reaction Ni(tmeda)Cl2* + Al* → Ni(tmeda)Cl* + AlCl* on Al-terminated NiAl(100), tmeda: tetramethylethylenediamine / optB88-vdW//rev-vdW-DF2 (remark: the same calculation in rev-vdW-DF2 missed its lab check; the barrier may be too low, as DFT didn't follow the whole path; the barrier may be far too high, as the path may not begin at the reactant's lowest pose) / barrier height from the separately adsorbed reactants: 1.14 eV
in-layer H interstitial defect in free-standing ML 1T-PtS<sub>2</sub> / r2SCAN+rVV10 (remark: the same atoms are lower as another defect; not checked against measurements) / neutral-state formation energy with gaseous H<sub>2</sub> as the reference phase: 2.89 eV
Hf_Si near the HfO<sub>2</sub>/Si(001) interface, interface 2 (lower Si (001) face vs. HfO<sub>2</sub>), 0.4 Å into a-HfO<sub>2</sub>, site with bonds to 2 O and 2 Si / HSE06 hybrid DFT (remark: one site in one model; shallow levels aren't counted; includes a wider rearrangement of the stack) / stable defect charge at E<sub>F</sub> − E<sub>V</sub> = 0, with E<sub>V</sub> that of Si: 1 e / stable charge state at the Si CBM: 0.00 e
aqueous cleavage of the Si-O bond of SiF3-OAl(OH)3⁻ (a cluster model of a silicate of Al) by F⁻, 3 additional explicit water molecules, 1 M etchant, associative mechanism / ωB97M-V/SMD//B3LYP-D4 (remark: this method missed its lab check; in ωB97M-V/SMD it lies below a neighboring minimum, so is no barrier from that side; continuum solvation is poor at so high a charge; includes the metal's uptake of water; the metal may hold too few waters; forms with a further bridge, which can be much lower, were left out) / relative Gibbs energy of TS1 (Si-F formation, 25 °C, separated reactants taken as zero): 36.2 kJ mol⁻¹
ZnInGaO<sub>4</sub> (R3m), substitutional fluorine impurity at the oxygen site (FO), ordered model, O site with 1 Ga and 3 Zn neighbors, q = +1, defect density 1e20 cm⁻³, without phonon-carrier scattering / r2SCAN + T-matrix and Boltzmann transport (remark: this method missed its lab check on dopants that give free carriers; the defect's scattering is probably a little low; the real, disordered material conducts heat much less well) / mean defect-induced phonon scattering rate at 0.5 THz: 0.0089 ns⁻¹ / mean defect-induced phonon scattering rate at 1 THz: 0.26 ns⁻¹
Ti<sub>3</sub>SiC<sub>2</sub> (P6<sub>3</sub>/mmc), tin diffusion by exchange with a vacancy, occupying the Si lattice site, associated with a missing Si atom / RPBE on r2SCAN geometries (remark: not checked against measurements; activation energies built on it missed their lab check) / migration barrier within the (001) plane: 0.81 eV / highest saddle-point energy for solute jumps, relative to the most stable solute–vacancy pair: 0.81 eV
amorphous In2O3, reaction In-O + CH3OH → In-OCH3 + H-O of one molecule with one In-O bond, at one 2.19 Å bond picked as typical, with the attacked In bonded to 6 O, and the leaving O to 4 In at angles of 97°, 98° and 99° to the bond / PBE0-D3(BJ) on r2SCAN+rVV10 geometries (remark: a learned potential made the glass; the molecule splits at another bond first; the attacked bond doesn't fully break) / calculated HOMO–LUMO gap of the product cell at Γ: 2.68 eV
N-for-O substitution at the (010)-plane 180° ferroelectric domain wall in o-phase (Pca2_1) HfO<sub>2</sub>, with the tetragonal pattern reversed and the polar layers in register, which is locally Pbca, at -2% biaxial strain across the polar axis, charge -1, defect at (0.25, 0.75, 0.25) of the non-polar parent's cell, 3-fold O site, one defect per 52 Å² of wall, wall moving with oxygen crossing the cation plane / r2SCAN+rVV10 (remark: not checked against measurements; uncorrected for its images' field, which can attract the wall) / domain-wall step barrier through the defect, easier direction: 0.727 eV / energy barrier for the DW to step through the point defect, hard direction of motion: 0.758 eV / overall DW propagation barrier across the defect site (easier direction): 0.773 eV / highest overall energy barrier for domain-wall motion past the defect in the harder direction: 0.802 eV
amorphous ternary oxide containing indium and zinc in a mole ratio of 1 to 2, Zn atom (bonded to 4 O; 3.07 Å from the defect) at interstitial H (charge +1; as a hydroxyl; nearest metals Zn at 2.5 Å, Zn at 2.6 Å, Zn at 2.6 Å, Zn at 2.7 Å and Zn at 2.9 Å) / LAK on r2SCAN geometries (remark: such values missed their lab check; a learned potential made the glass) / ⁶⁷Zn NQCC (C_Q): 14.0 MHz
amorphous In-Ga-Zn-O (In:Ga:Zn = 2:1:3), O atom (neighbours Ga at 1.79 Å (which has 4 O), In at 2.15 Å (6 O), In at 2.16 Å (6 O); 3.67 Å from the defect) at an O vacancy (charge 0; the missing O was bonded to 1 In and 2 Zn; nearest metals In at 1.2 Å, Zn at 2.3 Å, Zn at 2.4 Å, In at 3.0 Å and Zn at 3.1 Å), 1 eV line broadening, absolute energy scale set by the measured peak of ZnO / r2SCAN with a full core hole (remark: such values missed their lab check; a learned potential made the glass; includes a lasting rearrangement of the glass) / O K-edge XANES onset energy at σ = 0.25 Mb: 531.90 eV / centre of gravity of the oxygen K-edge X-ray absorption spectrum over 528–548 eV: 538.17 eV / oxygen K-edge absorption peak energy (1st of 3 peaks): 534.0 eV / O K-edge absorption peak energy (2nd of 3 peaks): 537.5 eV / O K-edge photoabsorption peak location (no. 3 of 3): 539.2 eV
P_Sc substitutional defect at the Al<sub>3</sub>Sc(111)/Ru(0001) coincidence-lattice interface, 1 solute per 0.87 nm², 3:13 surface unit cell match, twist angle 16.1°, Ru strain 2.7% and 2.7% / r2SCAN meta-GGA (remark: this method missed its lab check; an idealized interface, with no sites tried inside the Ru; the conductor would break within itself first) / Rice-Wang change in work of separation per solute atom, solute on the Ru fracture surface (negative if embrittling): -0.78 eV / W<sub>sep</sub>(segregated) − W<sub>sep</sub>(clean), solute on the Ru free surface: -0.14 J/m^2
M-phase (P21/c) Hf<sub>0.5</sub>Zr<sub>0.5</sub>O<sub>2</sub> (001) film with 6 layers of metal ions and vacuum on both sides, Hf and Zr in alternate planes, 2×1 cell, bare, doped with 1 Ta for Hf and 1 N for O per 53 Å² cell, dopants in the middle layers / r2SCAN+rVV10 (remark: not checked against measurements) / mean CN_eff(Ta): 6.2 / mean tantalum bond length ⟨d⟩: 2.049 angstrom / mean net atomic charge of Ta from Bader analysis: 2.87 e / mean number of cations bound to N: 4 / mean nitrogen bond length ⟨d⟩: 2.160 angstrom / mean net atomic charge of N from Bader analysis: -1.63 e
CdTe, defect pair of a substitutional fluorine impurity at the tellurium site and a missing cadmium atom (FTe–VCd), charge +1, Cs symmetry, atom: the defect's F, with 2 Cd as neighbours / r2SCAN meta-GGA (remark: the structure may be metastable in r2SCAN) / highest single-atom vibrational wavenumber with all other atoms frozen: 350 cm⁻¹ / ν̃_E (intermediate-stiffness axis, all other atoms fixed): 179 cm⁻¹ / lowest vibrational wavenumber from the single-atom partial Hessian (all other atoms frozen): 108 cm⁻¹
Pt (Fm-3m), free-standing (111) nanofilm (thickness 1.13 nm), thickness: 5 atomic layers, adsorbate: O (ordered, top side only), coverage: 7.5 atoms/nm² / DFT (PBEsol) / Fermi-level DOS normalized per conductor atom: 1.75 states/(eV atom)
reaction Ir(Me-amd)(CO)2* + O* → Ir(CH3NC(CH3)NCH2)(CO)2* + OH* on Ir(111) precovered with 7.4 O per nm², 1.61 nm² cell, Me-amd: N,N'-dimethylacetamidinate / optB88-vdW//rev-vdW-DF2 (remark: the same calculation in rev-vdW-DF2 missed its lab check on clean surfaces' barriers) / barrier height from the separately adsorbed reactants: 0.97 eV
F at the (21-31) twin GB in Ru (hcp), 1.07 solute atoms/nm² / r2SCAN meta-GGA (remark: this method missed its lab check) / segregation energy at the most stable site, relative to the most stable site in bulk Ru (negative = bound): -2.18 eV
an O vacancy near the interface of HfO2/SiO2 on Si(001), 1.7 Å into the amorphous SiO2 from interface 3, the second interface of SiO2 with HfO2, at a site bonded to 2 Si / HSE06 hybrid DFT (remark: one site in one model; one charge is only metastable; this method missed its lab check) / energy of the +1/0 charge transition level above the valence-band maximum of silicon: -0.95 eV / CTL (+1/0) depth below the Si CBM: 2.08 eV / E(+1/0) − E<sub>V</sub>, with E<sub>V</sub> of amorphous HfO<sub>2</sub>: 2.27 eV / conduction band minimum of amorphous HfO<sub>2</sub> minus the (+1/0) charge transition level: 3.29 eV / E(+1/0) − E<sub>V</sub>, with E<sub>V</sub> of amorphous SiO<sub>2</sub>: 2.88 eV / conduction band minimum of amorphous SiO<sub>2</sub> minus the (+1/0) charge transition level: 4.59 eV
low-cristobalite SiO<sub>2</sub>(101) (single-silanol coverage: 4.9 nm⁻²), band of the O-H stretch of weakly hydrogen-bonded OH bonded to Si (one mode per cell) at the reacting site before the step O-SiMe3* + ZnEt2 → O-ZnEt* + SiMe3Et (earlier: SiMe3(NMe2) binds at O-H and loses NMe2 as HNMe2), slab model with a cell area of 1.6 nm² / r2SCAN+rVV10 (remark: not checked against measurements) / infrared band strength per cell for out-of-plane polarisation: 1.7 km/mol
the reaction SiHCl3* → SiHCl2* + Cl* on Ni/Si-terminated NiSi(111) precovered with 2.6 PF3 per nm², 1.16 nm² cell / optB88-vdW//rev-vdW-DF2 (remark: not checked against measurements) / ΔE<sub>rxn</sub> (species adsorbed separately): -1.36 eV
Rh (Fm-3m), randomly placed V atoms on Rh sites, 2.9 per 100 lattice sites / DFT (PBEsol) / typical nearest-neighbour V–V separation: 4.17 angstrom / typical shortest V–Rh distance for each V atom: 2.61 angstrom / typical nearest-neighbour Rh–Rh separation: 2.65 angstrom
ZrB<sub>2</sub> (P6/mmm), antimony interstitial migration / PBEsol on r2SCAN geometries (remark: not checked against measurements; may not be converged with the cell's size) / formation energy of the highest transition state for Sb migration, referenced to bulk Sb: 15.99 eV
hydrogen interstitial (H_i) in the vicinity of the monolayer MoS<sub>2</sub>/a-Al<sub>2</sub>O<sub>3</sub> interface, 0.1 Å on the monolayer MoS<sub>2</sub> side of interface 2, bonded to 1 oxygen at charge +1 but to 1 aluminum at charge -1 / HSE06+D3(BJ) (remark: one site in one model; its depth differs with its charge) / net spin moment of the cell at charge +1: 0.00 Bohr magnetons / d(H–O), shortest bond of the H atom, q = +1: 0.958 angstrom / atomic charge of H in the intrinsic atomic orbital basis, charge state +1: 0.42 e
corundum (Al<sub>2</sub>O<sub>3</sub>), substitutional ruthenium impurity at the aluminum site (RuAl), charge -2, spin 1/2, about C1 symmetry, nucleus: O with 4 Al at 1.84 to 2.02 Å, 4.77 Å from the atom with the most spin / r2SCAN on HSE06 geometries (remark: this charge is never the stable one; in a test radical the isotropic part was over 25% off the all-electron value) / ¹⁷O isotropic hyperfine coupling constant: -7.89 MHz / anisotropic ¹⁷O hyperfine coupling constant b (A∥ = a + 2b): -0.78 MHz
Si–Si bond cleavage in the silicon cluster model SiH<sub>2</sub>(OH)-SiH<sub>3</sub> by HF<sub>2</sub>⁻ in the presence of NH<sub>4</sub>⁺ in aqueous solution, explicit solvation by 3 extra waters, 1 molar etchant in preassociated form, associative channel / LC-ωPBE-D3(BJ)/SMD//B3LYP-D4 (remark: this method missed its lab check; rough, as its top isn't a saddle) / Gibbs energy of activation at 25 °C taken as the largest increase from the reactants or any preceding minimum: 90.4 kJ mol⁻¹ / base-10 logarithm of the per-bond Eyring rate in s⁻¹ at 25 °C and a pre-associated etchant concentration of 1 mol L⁻¹: -3.0
amorphous ternary oxide containing indium and zinc in a mole ratio of 1 to 5, O atom (bonded to 1 In and 3 Zn; 3.75 Å from the defect) at an O vacancy with one H 4.0 Å away (charge -1; as H on metal; the missing O was bonded to 4 Zn; the metals nearest to the vacant site are In at 1.9 Å, Zn at 2.0 Å, Zn at 2.0 Å, Zn at 2.0 Å and In at 3.2 Å) / HSE06 on r2SCAN geometries (remark: such values missed their lab check; a learned potential made the glass; it may ionize in a larger cell; metals trap two of the electrons, and in HSE06 such forms are almost never as stable as charge +1) / ¹⁷O NMR quadrupolar coupling parameter C_Q: 3.01 MHz
AlN, defect pair of a substitutional germanium impurity at the aluminum site and a substitutional yttrium impurity at the aluminum site (GeAl–YAl), charge 0, spin 1/2, about C1 symmetry, nucleus: Al with 4 N at 1.83 to 1.91 Å, 3.19 Å from the atom with the most spin / HSE06 hybrid DFT (remark: this charge is never the stable one; the isotropic part lacks core polarization) / ²⁷Al isotropic hyperfine coupling constant: 10.7 MHz / ²⁷Al anisotropic hyperfine constant b (A∥ = a + 2b): 1.37 MHz
gaseous MoCl2Br3, name: tribromodichloromolybdenum / G0W0@ωB97X-D3(BJ)//ωB97X-D3(BJ) (remark: not checked against measurements) / binding energy of occupied level 7, counted from the highest, with levels of like energy grouped: 11.2 eV / binding energy of occupied level 8, counted from the highest, with levels of like energy grouped: 11.4 eV / binding energy of occupied level 9, counted from the highest, with levels of like energy grouped: 12.2 eV / binding energy of occupied level 10, counted from the highest, with levels of like energy grouped: 12.6 eV / binding energy of occupied level 11, counted from the highest, with levels of like energy grouped: 12.7 eV / binding energy of occupied level 12, counted from the highest, with levels of like energy grouped: 13.2 eV
zircon (ZrSiO<sub>4</sub>), defect pair of a missing oxygen atom and a missing silicon atom (VO–VSi), -3 charge state, S = 1/2, symmetry close to Cs / DD-PBE0 on HSE06 geometries / combined contribution of all oxygen atoms to the net spin magnetisation: 0.28 electrons / combined contribution of all silicon atoms to the net spin magnetisation: 0.01 electrons / combined contribution of all zirconium atoms to the net spin magnetisation: 0.71 electrons
(2×1) Ge(100) with H on every dimer atom, one each, after 6.3 nm⁻² of the H is displaced by Br, reaction H(surface) + HBr(g) → Br(surface) + H2(g), in-plane supercell area: 1.28 nm2 / RPBE//r2SCAN+rVV10 (remark: r2SCAN+rVV10 missed its lab check on metals) / integral reaction energy at this coverage, averaged from zero coverage: -0.56 eV / ΔE<sub>r</sub> averaged over the coverage interval starting at 4.7 nm⁻² and ending at this coverage: -0.41 eV
solid Hf(C5Me5)2H2, molecular crystal, space group P21212, 8 formula units per primitive cell, hypothetical packing copied from the Zr analogue / rev-vdW-DF2 / average hafnium–carbon bond length: 2.496 angstrom / shortest non-bonded C...H distance between molecules: 2.61 angstrom / smallest intermolecular C–C separation: 3.24 angstrom / smallest intermolecular H–H separation: 2.22 angstrom
gaseous TaCl4(NiPr2), name: tetrachloro(diisopropylamido)tantalum / binary-encounter-Bethe (BEB) theory on Hartree-Fock orbitals with an ωB97M-V threshold (remark: not checked against measurements) / total cross section for ionization by electron impact at 70 eV: 32.4 Å² / total cross section for ionization by electron impact at 100 eV: 31.6 Å² / total cross section for ionization by electron impact at 200 eV: 25.1 Å² / total cross section for ionization by electron impact at 500 eV: 14.7 Å² / total cross section for ionization by electron impact at 1000 eV: 8.87 Å²
reaction H<sub>2</sub>* + F* → HF* + H* on Mo(321) precovered with 10.8 F per nm², periodic surface cell of 1.11 square nanometres / r2SCAN+rVV10//rev-vdW-DF2 (remark: not checked against measurements) / ΔE<sub>rxn</sub> (species adsorbed separately): 0.30 eV